Ca₂BiO₂(AsO₄) [Cmc2₁], As vacancy (V_As) | DD-RSH-CAM (remark: further charges may be stable) | (3-/-) transition level above the valence band 3.20 eV | (3-/-) transition level below the conduction band 2.61 eV | (5-/3-) transition level above the valence band 3.51 eV | (5-/3-) transition level below the conduction band 2.30 eV
UFe8Al4 [I4/mmm], (101) surface, ending in Fe over Al and, on the other side, ending in UFe2Al2 over Fe | r2SCAN | average surface energy 1.94 J/m² | half the trace of the mean surface stress tensor (tensile positive) 0.2 N/m
Ag₂InGaS₄ [I4̄], (110) surface plane, AgGaS₂-terminated, with S beneath, from the bulk band edges | HSE06 | E_vac − E_CBM 4.68 eV
cubic Laves phase yttrium dialuminide, (100) surface plane, Y-terminated, with 2 Al beneath | r2SCAN | work function φ 2.88 eV
Nb₅Mn₃ [P4/mmm], (001) surface plane, Nb-terminated, with Mn, Nb and Mn beneath | r2SCAN | work function φ 4.28 eV
SrMg₂P₂ [P3̄m1], (0001) surface plane, Mg-terminated, with P beneath, from the bulk band edges | r2SCAN | ionization potential (IP) 3.99 eV
Pb3SnTe4 [P4/mmm] | r2SCAN+rVV10 | calculated band gap 0.51 eV
beta-gallium(III) selenide, As substituting for Se (As_Se), Wyckoff position 4a (0.16, 0.08, 0.38) | r2SCAN with HSE06 band edges (remark: further charges may be stable) | photoluminescence linewidth at room temperature for recombination of a conduction-band electron with the defect in charge state 0 0.39 eV
Al3BC3 [P63cm], interstitial Al | r2SCAN with HSE06 band edges | number of unpaired spins in charge state +3 0.00 | number of unpaired spins in charge state +1 0.00 | number of unpaired spins in charge state 0 1 | number of unpaired spins in charge state -1 0.00 | number of unpaired spins in charge state -2 1
RuPS [P2₁/c], F substituting for S (F_S) | HSE06 | (0/+) donor level above the valence band 0.39 eV | (0/+) donor level below the conduction band 0.85 eV | (-/0) acceptor level above the valence band 0.63 eV | (-/0) acceptor level below the conduction band 0.60 eV
EuPd₂Sb₂ [P4/nmm], (001) surface plane, Pd-terminated, with 2 Sb beneath | r2SCAN | work function φ 4.34 eV
cinnabar (mercury sulfide), N substituting for S (N_S) | HSE06 (remark: further charges may be stable) | (+/2+) double donor level above the valence band 0.60 eV | (+/2+) double donor level below the conduction band 1.66 eV | (-/+) transition level above the valence band 1.16 eV | (-/+) transition level below the conduction band 1.11 eV